DFT results

We ran r2SCAN on a Ge vacancy near the interface of SiO2 on relaxed Si0.25Ge0.75(001) (9.0 Å into the Si0.25Ge0.75 from interface 2, at a site bonded to 3 Ge + 1 Si) (remark: one site in one model; a nearby site is lower; a lower state of another sort isn't counted; the same calculation in HSE06 missed its lab check) and found that its (0/-1) charge transition level above the VBM of Si₀.₂₅Ge₀.₇₅ is 0.01 eV.